First-principles data

Ca4Pd4LiZn in C2/m by PBEsol => heat of formation -0.62 eV per atom